Computed values

Task: estimate the r2SCAN+rVV10 result for substitutional Cd on the Ga site (site 4 of 4) in Ga7N2P5 (I-4m2, No. 119) (x_Cd = 14.3%) (remark: doubtful).
Answer: net spin moment of the cell 0.209 μB and largest spin moment on one atom 0.121 μB

Task: estimate the HSE12s result for a film, in (010) orientation, of Cr2W3V3 (~8 Å thick ({110} of the parent tetragonal lattice), outermost V replaced by Mo).
Answer: density of states within about 0.2 eV of the Fermi level 0.608 states/eV per atom

Q: What does r2SCAN+D4 give for a (001)-oriented surface of ZnNaKO2 (C2/c, No. 15) (slab thickness = 8.9 Å)?
A: The ionization potential is 3.79 eV.

Q: What does r2SCAN0 give for LiCO2 (P21/c, No. 14)?
A: The calculated widest gap near the Fermi level is 6.687 eV and the calculated gap between filled and empty levels is 6.687 eV.

Task: estimate the MACE-MPA-0 (machine-learned potential) result for MnNi4Si6 (I-42m).
Answer: shear modulus (Hill average) 55.60 GPa, Young's modulus (Hill average) 146.9 GPa, elastic constant C11 214.1 GPa, elastic constant C12 106.3 GPa, elastic constant C13 101.5 GPa and elastic constant C33 189.3 GPa

Task: estimate the r2SCAN+D3(BJ) result for substitutional I on the Te site (site 1 of 4) in Ta2ZrHfTe8 (P-3m1, No. 164) (1 out of 24).
Answer: density of states within about 0.4 eV of the Fermi level 0.450 states/eV per atom

Task: estimate the DFT-PBEsol result for Ge substituting for In in TaNb6In (Pm-3) (1 in 4).
Answer: density of states within about 0.4 eV of the Fermi level 0.903 states/eV per atom

Q: What does DFT-r2SCAN give for a (100)-oriented surface of InNi2La2 (P4/mbm, No. 127) (slab thickness = 3.8 Å)?
A: The density of states within about 0.2 eV of the Fermi level is 0.664 states/eV per atom.

Q: What does DFT-r2SCAN give for AuCuRb2Cl6 (I4/mmm, No. 139)?
A: The formation energy is -1.31 eV per atom.

Task: estimate the SOGGA result for a (110)-oriented surface of TiHfGe4 (C2/m, No. 12) (slab thickness = 11.8 Å).
Answer: density of states within about 0.2 eV of the Fermi level 0.659 states/eV per atom

Task: estimate the r2SCAN+rVV10 result for Hg substituting for Ag in NaAg3TiTe4 (P-43m) (1 in 12).
Answer: substitution energy 0.70 eV

Q: What does r2SCAN+D3(BJ)-ATM give for substitutional Sb on the In site in InPd3 (Pm-3m, No. 221) (1 out of 8)?
A: The density of states within about 0.4 eV of the Fermi level is 0.659 states/eV per atom.

Task: estimate the DFT-HSE06 result for MgTe (P42/mnm, No. 136).
Answer: lattice constant a 7.798 Å, lattice constant c 4.627 Å, density 3.587 g/cm³, mean distance to the nearest neighbour 2.780 Å and mean distance from Te to its 4 nearest neighbours 2.797 Å
In the lab, MgTe (phase not stated) shows a density of 3.86 g/cm³ (hexagonal).

Task: estimate the SOGGA11 result for Mn2Co21B6 (Fm-3m).
Answer: density of states within about 0.4 eV of the Fermi level 1.373 states/eV per atom, spin polarisation near the Fermi level -19.31 % and largest spin moment on one atom 2.473 μB

Task: estimate the MACE-MPA-0 (machine-learned potential) result for AlZn3Ca2 (Cm, No. 8) (remark: without LO-TO splitting).
Answer: highest zone-center phonon frequency 226 cm⁻¹

Task: estimate the DFT-HSE06 result for a (10-11)-oriented surface of Ag2PtMg6 (P-3m1, No. 164) (slab thickness = 14.7 Å).
Answer: density of states within about 0.2 eV of the Fermi level 0.347 states/eV per atom

Q: What does DFT-PBEsol give for substitutional Au on the Pt site in SnCuPdPt (I-4m2, No. 119) (1 out of 8)?
A: The substitution energy is 0.85 eV.

Task: estimate the DFT-HSE06 result for substitutional B on the Cu site in CuSr2O3 (Immm, No. 71) (1 out of 5) (remark: doubtful: the average over energy may be far from the value at the Fermi level itself, and can even change the other way).
Answer: density of states within about 0.4 eV of the Fermi level 0.094 states/eV per atom

Q: What does DFT-PBEsol give for a neutral Zr-on-In antisite defect in InZr7 (Fm-3m, No. 225) (periodic cell with 32 atoms)?
A: The density of states within about 0.4 eV of the Fermi level is 1.344 states/eV per atom.

Q: What does r2SCAN+SOC give for a neutral Au vacancy in Pd2AuIn (P4/mmm) (32-atom cell, from the pure elements) (remark: doubtful: it includes the strain energy of another functional's geometry)?
A: The formation energy is 1.33 eV.

Q: What does DFT-r2SCAN give for Pd substituting for Mg in Mg2C (Fm-3m) (6.25% Pd)?
A: The lattice constant a is 5.421 Å, the mean distance from the doped site to its 4 nearest neighbours is 2.427 Å and the change in volume per atom is -0.105 %.

Task: estimate the DFT-HSE06 result for a (100)-oriented surface of NiCoIr2 (I-4m2, No. 119) (slab thickness = 7.2 Å).
Answer: net magnetic moment 0.93 μB per atom

Q: What does DFT-HSE06 give for Ga10CuFe3Ba2 (Cm, No. 8) (remark: doubtful)?
A: The energy of mixing from BaFe2Ga5 and BaCu2Ga5 in the Immm structure is -2.758 meV/atom.

Q: What does DFT-HSE06 give for a (11-20)-oriented surface of rocksaline MoMgN2 (slab thickness = 5.8 Å)?
A: The electron affinity is 3.09 eV.